## low-density a-InGaZnO4 (5.53 g/cm³) with interstitial H, averaged over 5 sites with the hydroxyl O coordinated by 1 Ga and 2 Zn
HSE06 results
remark: a learned potential made the glass; not checked against measurements
lowest single-hop barrier, charge +1, proton hopping to another O: 0.42 eV